DFT results

Ni8Ge5Si3 (Pm, #6) was studied in GGA-PBE, where its mean distance from Ni to its 10 nearest neighbours equals 2.553 Å.